Formula & Case & Functional & Remark & Average tail tilt angle from the surface normal [degrees] \\
\hline
clean RuAl(110) & ordered monolayer of the thiol C8H18S (R-SH → RS* + ½ H2, R = octyl), 5.32 × 10¹⁴ molecules/cm², 2 per cell & rev-vdW-DF2 & this kind of calculation missed its lab check; r2SCAN+rVV10's magnetism here may be an artefact; such tilts were far too large & 19 \\
hydroxylated monoclinic HfO2(-111), with 2.3 terminal OH and 2.3 bridging OH per nm² & ordered monolayer of the silanetriol C8H20O3Si (O-H* + R-Si(OH)3 → O-Si(OH)2R* + H2O, R = octyl), 4.58 molecules per nm², 2 per cell & rev-vdW-DF2 & this kind of calculation missed its lab check; such tilts were far too large; the silanes aren't cross-linked & 18.5 \\